SrAu4ZnIn (I-4m2) by PBEsol => cell volume per atom 19.7 Å3/atom
ordered MgSe0.4S0.4Te0.2 (Cm) by PET-OMAD-S (machine-learned potential) => cell volume per atom 20.2 Å3/atom
TiCu3O4 (Cm) by r2SCAN => cell volume per atom 12.4 Å3/atom
Ba2NiZn (R3m) by WC => cell volume per atom 31.9 Å3/atom
FeAl6Ge2 (P-62m) by r2SCAN => cell volume per atom 15.8 Å3/atom
Y4Zr3O12 (P-1) by SevenNet-l3i5+D3(BJ) (machine-learned potential) => cell volume per atom 13.4 Å3/atom
FeCu3PtPd4 (Fmm2) by r2SCAN => cell volume per atom 13.7 Å3/atom
Co2AlSi (P21) by PET-OMat-S (machine-learned potential) => cell volume per atom 11.4 Å3/atom
Fr5Br2I3 (C2/m) by HSE06 => cell volume per atom 58.7 Å3/atom
Na3SeH (Pm-3m) by HSE06 => cell volume per atom 18.4 Å3/atom
Ca2Mg2Ag5Au3In4 (Cm) by PET-OMat-S (machine-learned potential) => cell volume per atom 20.8 Å3/atom
MoPt3 (P63/mmc) by TM => cell volume per atom 15.1 Å3/atom